Simulation summary

Measurements on TiB2 (P6/mmm) find a density of 4.5 g/cm³ (hexagonal, hP3) and a cohesive energy of 6.426 eV per atom.
Task: estimate the r2SCAN result for AlB2-type TiB2 (space group P6/mmm).
Answer: mass density 4.52 g/cm3, E_coh per atom 6.80 eV per atom and N(EF) 0.12 per eV per atom

Experiment gives NbC (cubic, Fm-3m) a cohesive energy of 8.17 eV per atom (atomization energy from thermochemical data at 298 K). Experiment gives NbC (face-centred cubic, Fm-3m) a density of 7.8 g/cm³.
Task: estimate the r2SCAN result for NbC (space group No. 194).
Answer: mass density 7.75 g/cm3, formation energy ΔEcp relative to the most competing phases 22 meV/atom, E_coh per atom 7.64 eV per atom and N(EF) 0.37 per eV per atom

Q: What does r2SCAN+rVV10 give for Cu₂ZnSiTe₄ (space group No. 38)?
A: The volume is 26 Å3/atom.

Task: estimate the PBEsol result for ScSbTe (space group No. 129).
Answer: minimum eigenvalue of the electron-phonon resistivity tensor ρe-ph at 300 K 16.02 μΩ-cm, electrical resistivity anisotropy ratio (max/min) 9.23, resistivity due to phonon scattering at 77 K, calculated with Ziman's formula 3.88 μΩ-cm, phonon-limited temperature coefficient of resistivity α (300 K) 0.36 % per K, electron mean free time in the Drude model at 300 K 12.6 fs and DFT-PBEsol intraband plasma frequency 4.12 eV